AuNaTe₂ (C2/m) (+2% equibiaxial strain in (001)) was studied in PBEsol, where its DOS within ~0.2 eV of EF equals 0.190 states/eV per atom, its average vF equals 7.958 10⁵ m/s, its strain energy Es equals 4.093 meV atom⁻¹ and its direction-averaged in-plane stress σip (positive for tension) equals 1.077 GPa.

Within r2SCAN, ordered Hf₀.₅Zr₀.₅Fe₂ (F4̄3m) is found to have a DOS within ~0.2 eV of EF of 0.530 states/eV per atom, a near-EF spin polarization of 4.46 %, a VRH shear modulus G of 90.78 GPa, a Young's modulus (Voigt–Reuss–Hill average) of 224.9 GPa, a c11 of 244.8 GPa and a c12 of 92.72 GPa.

MnSn₂Te₄ (R3̄m) (keeping the Ge₂MnTe₄ lattice) was studied in vdW-DF-cx, where its DOS within ~0.2 eV of EF equals 0.399 states/eV per atom, its near-EF spin polarization equals 43.19 % and its largest single-site spin moment (m_max) equals 3.904 μ_B.

Within LDA, Al₂CoGe₂ (C2/m) is found to have a DOS within ~0.2 eV of EF of 0.344 states/eV per atom.

Ga₄RhLaSi₂ (P4/mmm) (keeping the LaRhAl₄Si₂ lattice) was studied in r²SCAN+SOC, where its DOS within ~0.2 eV of EF equals 0.285 states/eV per atom.

Within vdW-DF-C09, CoZr₂Ge (P2₁/m) (+1% equibiaxial strain in (010)) is found to have a DOS within ~0.2 eV of EF of 0.968 states/eV per atom.

SnAu (P4/mmm) was studied in LDA, where its DOS within ~0.2 eV of EF equals 0.431 states/eV per atom and its average vF equals 11.96 10⁵ m/s.

NiRu (Pm-3m) was studied in r2SCAN, where its DOS within ~0.2 eV of EF equals 1.078 states/eV per atom and its average vF equals 4.600 10⁵ m/s.

Cu2Sb-type MnAlGe (P4/nmm) (+1% uniaxial strain along [100], other dimensions held) was studied in PBEsol, where its DOS within ~0.2 eV of EF equals 0.577 states/eV per atom, its near-EF spin polarization equals -46.64 %, its largest single-site spin moment (m_max) equals 1.801 μ_B, its strain energy Es equals 0.859 meV atom⁻¹ and its uniaxial stress σ (positive in tension) equals 1.877 GPa. Experiment gives unstrained MnAlGe (Cu2Sb type, P4/nmm) an ordered moment of 1.7 μB (for Mn, M(I) site).

Within LDA, Sr3Al2Ge2 (Immm) (-0.75% biaxial strain in the (100) plane) is found to have a DOS within ~0.2 eV of EF of 0.291 states/eV per atom.

Within rMS-RPBEl, Sn5Pb2Si3 (Imm2) (+1% biaxial strain in the (001) plane) is found to have a DOS within ~0.2 eV of EF of 0.168 states/eV per atom.

Within r2SCAN, Hf₃Si₂ (P4/mbm) is found to have a DOS within ~0.2 eV of EF of 0.631 states/eV per atom, a VRH shear modulus G of 105.8 GPa, a Young's modulus (Voigt–Reuss–Hill average) of 256.8 GPa, a c11 of 315.9 GPa, a c12 of 60.47 GPa and a c13 of 98.23 GPa.